Computed values

| Compound | Symmetry | System | Functional | Remark | Result |
|---|---|---|---|---|---|
| amorphous InGaZnO4 | - | H atom (neighbours Zn at 1.67 Å (which has 2 O), Zn at 1.75 Å (4 O); nearest O at 2.66 and 2.82 Å; H at 1.80 Å) at an O vacancy holding two H (charge +1; as two H on metals; the missing O was bonded to 1 Ga and 2 Zn; nearest metals Zn at 1.7 Å, Zn at 2.6 Å, Ga at 3.5 Å, Zn at 3.5 Å and Zn at 3.5 Å) | HSE06 on r2SCAN geometries | a learned potential made the glass; this form is never the stable one in HSE06 | net s spin on the atom (in its PAW sphere) 0.127 electrons |
| LuIrGe (lutetium iridium germanide) | Pnma, orthorhombic | r2SCAN-optimized geometry with lattice parameters b < a < c | r2SCAN | - | ballistic conductance per area (across the (001) plane) 0.206 ×10¹⁵ S/m²; ballistic conductance per area (across the (100) plane) 0.180 ×10¹⁵ S/m²; ballistic conductance per area (across the (010) plane) 0.244 ×10¹⁵ S/m²; ballistic conductance per area (across the (110) plane) 0.227 ×10¹⁵ S/m²; ballistic conductance per area (across the (101) plane) 0.207 ×10¹⁵ S/m²; ballistic conductance per area (across the (011) plane) 0.250 ×10¹⁵ S/m² |
| bare W(110) surface | - | reaction MoO2Cl2 → MoO2Cl2* (between the inhibitors) at a full inhibitor layer of pyridine (bound by pyridine → C5H4N* + ½ H2; 4.7 per nm²), A = 1.48 nm², P = 10 Pa | transition-state theory on optB88-vdW//r2SCAN+rVV10 | not checked against measurements; from a constrained structure, not a true saddle; the adsorbed precursor is ionized, so this holds only at about one per cell; the inhibitors move aside, over an unknown barrier; the top may be a constrained point on the way into the layer; with estimated vibrations | log10 of the rate constant of the reaction from the adsorbed state in s⁻¹ (400 °C) 6.4 |
| amorphous 1:1:2 indium-gallium-zinc oxide | - | In atom (bonded to 5 O; 3.16 Å from the defect) at an O vacancy (charge 0; the missing O was bonded to 2 In and 2 Zn; nearest metals Zn at 1.7 Å, In at 2.0 Å, In at 2.1 Å, Zn at 2.4 Å and In at 3.2 Å) | HSE06 on r2SCAN geometries | such values missed their lab check, which had only other elements; a learned potential made the glass | quadrupole coupling C_Q of ¹¹⁵In -124 MHz |
| thermal ALD of Rh on Rh(211) using Rh(CH2CHCH2)3 and O2 | - | doses: 10 Pa for 2 s then 100 Pa for 10 s, with 5 s purges | a mean-field microkinetic model on RPBE//rev-vdW-DF2 (worse than guessing on published processes) | this model missed its lab check; every site acts as a step edge in the model; the precursor already loosens a ligand as it lands; the model has no sink for the precursor's carbon, so any that stays limits growth; saturation is unsure, as dense layers rebuild the surface; no growth of Rh; that may be false, as this functional puts deposition too far uphill; the outcome rests on a by-product's vapour pressure, which is very unsure | net Rh growth per cycle (400 °C) -0.11 atoms/nm² |
| gas-phase dissociation HfH(NMe2) → HfH + NMe2 | - | - | PBE0-D3(BJ)//ωB97X-D3(BJ) | not checked against measurements; the spin-orbit correction may lower a closed shell slightly too much | bond dissociation energy at 0 K 4.08 eV |
| amorphous Ta2O5 with 4.7 OH/nm² | - | reaction O-H* + SiMe3(NMe2) → O-SiMe3* + HNMe2 (SiMe3(NMe2) = (dimethylamino)trimethylsilane), supercell area of 1.27 nm² | optB88-vdW//r2SCAN+rVV10 | not checked against measurements; one patch of a glass that a learned potential made; the slab has a lower form | reaction energy (from the separated reactants to the adsorbed products) -1.71 eV; reaction energy (from the separated reactants to the separated products) -1.15 eV; desorption energy of the gaseous product 0.55 eV |
| the reaction CHCHCCHCH* → CHCHC* + C2H2* on Si-terminated PtSi(011) (axes b < a < c) | - | - | rev-vdW-DF2 | this method missed its lab check | activation barrier from the adsorbed reactant 2.73 eV |
| silicon | Fd-3m, cubic | constant hydrostatic P = −2 GPa, tension ∥ [111], other σij relaxed, σ and ε referenced to the state under P alone | r2SCAN | - | volume change (at 1% tensile strain) 0.7 %; volume change (at 2.5% tensile strain) 1.8 %; volume change (at 5% tensile strain) 3.6 %; volume change (at 7.5% tensile strain) 5.6 %; volume change (at 10% tensile strain) 7.7 %; volume change (at 12.5% tensile strain) 9.9 % |
| H_i in a-In-Zn-O (In:Zn = 1:1) | - | simulation cell of 162 atoms, sample ID 5, Fermi level at the conduction band bottom, energies vs. ½H2 | r2SCAN | a learned potential made the glass; not checked against measurements; the trap may ionise in a larger cell | formation energy at the most stable site (charge -1, as a hydroxyl beside two trapped electrons) 0.48 eV |
| gaseous Ca(allyl)⁺ | - | singlet, cation of: (allyl)calcium | ωB97X-D3(BJ) | - | Hirshfeld charge on the Ca atom 1.16 e; Hirshfeld charge on the allyl ligand -0.16 e |
| the gas-phase reaction AlPhCl2 → AlCl2 + Ph | - | - | a collision-limit estimate on CCSD(T)//PBE0-D3(BJ) | not checked against measurements | log10 of an upper bound on the high-pressure rate constant in s⁻¹ (200 °C) -24.0; log10 of an upper bound on the high-pressure rate constant in s⁻¹ (300 °C) -16.4; log10 of an upper bound on the high-pressure rate constant in s⁻¹ (400 °C) -11.1 |
| rearranged form of amorphous Al2O3 with F, after replacing 3.6 O per nm² by 2 F each | - | reaction O(surface) + F2(g) → 2 F(surface) + 1/2 O2(g), 1.11 nm² cell | RPBE//r2SCAN+rVV10 | not checked against measurements; a rebuilt layer, which a real surface needn't reach; one patch of a glass that a learned potential made | mean reaction energy (from zero up to this coverage) -4.22 eV |
| m-hafnia | - | C-Sr pair (C_O–Sr_Hf), charge -2, at a 3-fold site of O, C1 symmetry, local vibrational mode: the only one, an asymmetric Hf-C-Hf stretch | PBEsol at r2SCAN's lattice | its lab check passed, but had no case like this | harmonic wavenumber 872 cm-1 |
| 4H-silicon carbide | - | P-N pair (P_C–N_i), 4H phase, q = 0, C lattice site with 4 C–Si distances of 1.88–1.90 Å | r2SCAN | such values missed their lab check | initial-state C 1s binding-energy shift from the perfect crystal (one atom 2.0 Å from the defect's centre) -0.01 eV; initial-state C 1s binding-energy shift from the perfect crystal (one atom 2.5 Å from the defect's centre) -0.37 eV; initial-state C 1s binding-energy shift from the perfect crystal (one atom 2.6 Å from the defect's centre) -0.57 eV; initial-state C 1s binding-energy shift from the perfect crystal (one atom 3.5 Å from the defect's centre) 0.08 eV; initial-state C 1s binding-energy shift from the perfect crystal (one atom 3.8 Å from the defect's centre) -0.41 eV; initial-state C 1s binding-energy shift from the perfect crystal (one atom 4.1 Å from the defect's centre, the lower in value of 2 sorts there) -0.23 eV |
| MoSi2-type TaNi2 | - | after r2SCAN structural relaxation | LAK | the lattice has imaginary phonons at 295 K in one or more functionals | ballistic conductance per area (across the (001) plane) 0.431 ×10¹⁵ S/m²; ballistic conductance per area (across the (100) plane) 0.541 ×10¹⁵ S/m²; ballistic conductance per area (across the (110) plane) 0.598 ×10¹⁵ S/m²; ballistic conductance per area (across the (101) plane) 0.535 ×10¹⁵ S/m²; ballistic conductance per area (across the (111) plane) 0.589 ×10¹⁵ S/m² |
| amorphous 2:2:1 indium-gallium-zinc oxide | - | O atom (bonded to 2 In and 1 Ga at 1.81 to 2.13 Å) (the higher in coupling of 2 such), quenched sample no. 3, free of defects | r2SCAN with semicore states | such values missed their lab check; a learned potential made the glass | quadrupole coupling C_Q of ¹⁷O 5.74 MHz |
| monoclinic (P21/c) HfO2 with La on 6.25% and Sc on 6.25% of cation sites and compensating vacancies on 3.12% of O sites | - | stress-free, Hf28La2Sc2O62 SQS supercell, one configuration | PBEsol | not checked against measurements | energy relative to the polar Pca21 phase -39.3 meV per formula unit |
| gas-phase dissociative electron attachment e⁻ + Ti(NEtMe)4 → Ti(NEtMe)3⁻ + NEtMe | - | - | B2GP-PLYP-D3(BJ)//ωB97X-D3(BJ) | not checked against measurements | thermochemical threshold energy at 0 K 3.59 eV |
| wurtzite aluminum nitride | - | Sb substituting for Al (Sb_Al), charge state 0, 1×10²⁰ defects per cm³ | HSE06 (partly with r2SCAN force constants) + T-matrix and Boltzmann transport | the same calculation in r2SCAN missed its lab check | mean phonon-defect scattering rate from the mass change alone (2 THz) 2.1 ns⁻¹; mean phonon-defect scattering rate from the mass change alone (3 THz) 19 ns⁻¹; mean phonon-defect scattering rate from the mass change alone (4 THz) 180 ns⁻¹; mean phonon-defect scattering rate from the mass change alone (6 THz) 140 ns⁻¹; mean phonon-defect scattering rate from the mass change alone (8 THz) 59 ns⁻¹; mean phonon-defect scattering rate from the mass change alone (12 THz) 70 ns⁻¹ |
| the gas-phase reaction InEt3 → InEt2 + Et | - | - | a collision-limit estimate on CCSD(T)//PBE0-D3(BJ) | not checked against measurements | log10 of an upper bound on the high-pressure rate constant in s⁻¹ (200 °C) -6.7; log10 of an upper bound on the high-pressure rate constant in s⁻¹ (300 °C) -2.0; log10 of an upper bound on the high-pressure rate constant in s⁻¹ (400 °C) 1.3 |
| bare α-Fe2O3(01-12) | - | reaction Fe* + AlCl3(g) → [1 Al in Fe's place]* + FeCl3(g) at a top Fe atom (originally bonded to 5 O), 1.35 nm² cell | HSE06-D3(BJ)//r2SCAN+rVV10 | not checked against measurements | reaction energy of the conversion -0.81 eV |
| the (-111) twin boundary in monoclinic ZrO2 | - | - | r2SCAN | may depend on the cell's size | radius of the largest interstitial hole, to the nearest nucleus 2.10 Å |
| Si(OEt)4 adsorbed on TiN(111), with a full layer of O in the places of the next N | - | undissociated, 0.68 molecules/nm² | r2SCAN+rVV10 | an idealized termination; a bond of the surface opens | net Bader charge on the adsorbate 0.18 e; work function change on adsorption -1.92 eV |